DFT results

La1 O6 Sb1 Si1 (P-31c) / r2SCAN meta-GGA / mean atomic volume: 13 Å^3/atom
Cs2 Ir1 O3 (Immm) / a learned potential, on a structure that the potential relaxed and DFT didn't / mean atomic volume of the structure optimised with a machine-learned potential and not with DFT: 21.10 Å^3/atom / E_f (MLIP energy and geometry, not DFT-relaxed): -1.199 eV/atom / MLIP energy above competing phases (MLIP-relaxed structure, no DFT relaxation): 65 meV per atom